{"formula": "TiNbTaAl₅", "sg": "P4/mmm, No. 123", "xc": "PET-MAD-S 1.6 (machine-learned potential)", "lowest optical phonon at the zone centre (negative if imaginary) [cm⁻¹]": 119.6}